First-principles data

Crystal; Space group; Method; Net magnetic moment [μB/atom]
PbSnTe2; R-3m; r2SCAN+rVV10; 0.00
trigonal CaHfZrN3 (calcium hafnium zirconium nitride); P3m1; DFT (PBEsol); 0.00